Computed values

formula & space group & system & theory & result \\
\hline
PNbS4 & I-4 & - & SevenNet-l3i5 (machine-learned potential) & softest optical mode frequency at q = 0 (negative if unstable) 69.76 1/cm \\
CdInGaO4 & R3m & - & PBEsol & softest optical mode frequency at q = 0 (negative if unstable) 64.56 1/cm \\
Cu3Au-type ScPt3 & - & - & PBEsol & softest optical mode frequency at q = 0 (negative if unstable) 126.8 1/cm \\
AlB2-type hafnium diboride & P6/mmm & uniaxial strain ε = -3% along [0001] & PBEsol & softest optical mode frequency at q = 0 (negative if unstable) 472.8 1/cm \\
Pb3SiO & Pm-3m & - & SevenNet-l3i5 (machine-learned potential) & softest optical mode frequency at q = 0 (negative if unstable) -149.3 1/cm \\
Ru (ruthenium) & - & biaxial ε∥ = -1.2%, (11-20) plane & EAM (force field) & softest optical mode frequency at q = 0 (negative if unstable) 135.5 1/cm \\
Sr2ZrTiO6 & I4/m & - & PBEsol & softest optical mode frequency at q = 0 (negative if unstable) -34.53 1/cm; average electronic part of the relative permittivity 5.371; zero-frequency electronic refractive index (directional average) 2.318; linear birefringence (e-ray index minus o-ray index) 0.020 \\
ordered In0.5Al1.5O3 & R3 & - & SevenNet-0 (machine-learned potential) & softest optical mode frequency at q = 0 (negative if unstable) 164.8 1/cm \\
2H-niobium disulfide & - & pressure: 2 GPa & rev-vdW-DF2 & softest optical mode frequency at q = 0 (negative if unstable) 27.70 1/cm \\
NiAs-type platinum monobismuthide & - & - & PBEsol & softest optical mode frequency at q = 0 (negative if unstable) 69.60 1/cm \\
GaN (gallium nitride) & - & biaxial ε∥ = +1%, (0001) plane & PBEsol & softest optical mode frequency at q = 0 (negative if unstable) 139.6 1/cm \\
Mg2Mn3AlTe8 & R-3m & - & SevenNet-0 (machine-learned potential) & softest optical mode frequency at q = 0 (negative if unstable) 17.33 1/cm \\
cubic perovskite calcium zirconate & - & - & rigid-ion Morse (force field) & softest optical mode frequency at q = 0 (negative if unstable) -92.63 1/cm \\
sinoite (disilicon dinitride oxide) & - & -3% biaxial (010) strain at constant perpendicular cell length & r²SCAN & softest optical mode frequency at q = 0 (negative if unstable) 212.2 1/cm \\
AlBNP & P-6m2 & - & vdW-DF-C09 & softest optical mode frequency at q = 0 (negative if unstable) 54.04 1/cm \\
ordered CoGe0.25Si0.75 & R3 & pressure: 8 GPa & GFN1-xTB (tight binding) & softest optical mode frequency at q = 0 (negative if unstable) 154.1 1/cm \\
B2AlN3 & R3 & - & PBE & softest optical mode frequency at q = 0 (negative if unstable) 256.0 1/cm; average electronic part of the relative permittivity 4.766; zero-frequency electronic refractive index (directional average) 2.183; linear birefringence (e-ray index minus o-ray index) 0.018 \\
Fe3PtPd4 & P4/mmm & - & EAM (force field) & softest optical mode frequency at q = 0 (negative if unstable) 84.01 1/cm \\
BaSi (barium monosilicide) & Cmcm & - & PBE & softest optical mode frequency at q = 0 (negative if unstable) 73.75 1/cm \\
TaVN2 & P-6m2 & biaxial ε∥ = +1%, (0001) plane & r²SCAN & softest optical mode frequency at q = 0 (negative if unstable) 216.6 1/cm \\
CdZn3S3Te & P3m1 & - & r²SCAN & softest optical mode frequency at q = 0 (negative if unstable) 37.67 1/cm \\
MoS2 (molybdenum disulfide) & - & 2D form, uniaxial Δa/a0 = +1%, with a the shortest lattice vector & non-SCC DFTB+LJ (tight binding) & softest optical mode frequency at q = 0 (negative if unstable) 479.1 1/cm \\
Al5Sb4Bi & R3m & - & PET-OMat-S (machine-learned potential) & softest optical mode frequency at q = 0 (negative if unstable) 31.75 1/cm \\
Ba2BiTaO6 & Pmm2 & biaxial ε∥ = +3%, (100) plane & PBE & softest optical mode frequency at q = 0 (negative if unstable) -71.53 1/cm; average electronic part of the relative permittivity 4.462; zero-frequency electronic refractive index (directional average) 2.112 \\